Calculated properties

r2SCAN run on amorphous 1:1:2 indium-gallium-zinc oxide, O atom (bonded to 2 Ga and 1 Zn; 3.94 Å from the defect) at interstitial H (charge -1; as a hydroxyl; nearest metals Zn at 2.6 Å, Zn at 2.6 Å, Ga at 2.6 Å, Ga at 2.6 Å and In at 2.9 Å) (remark: not checked against measurements; a learned potential made the glass; metals trap two of the electrons, and in HSE06 such forms are almost never as stable as charge +1; includes a lasting rearrangement of the glass; without the cell's charged background, about 0.2 eV higher per unit of positive charge; with the core hole its sign may differ) finished: initial-state O 1s binding-energy shift (relative to its element's mean in the defect-free film) = 0.26 eV, initial-state O 1s binding-energy shift (relative to the same atom without the defect) = 0.01 eV
r2SCAN run on InGaZnO4 in the amorphous phase, O atom (bonded to 1 In, 2 Ga and 1 Zn; 2.63 Å from the defect) at interstitial H (charge -1; as H on metal; nearest metals Zn at 1.8 Å, In at 2.0 Å, Ga at 2.8 Å, Ga at 3.1 Å and In at 3.2 Å) (remark: not checked against measurements; a learned potential made the glass; usually not the lowest form at this charge; without the cell's charged background, about 0.2 eV higher per unit of positive charge; with the core hole its sign may differ) finished: initial-state O 1s binding-energy shift (relative to its element's mean in the defect-free film) = 0.28 eV, initial-state O 1s binding-energy shift (relative to the same atom without the defect) = -0.08 eV